crystal  space group  case  method  off-centre shift of silicon relative to the lattice site [Å]
zinc-blende ZnSe  F-43m  Si on Zn's site, charge +2  r2SCAN  0.00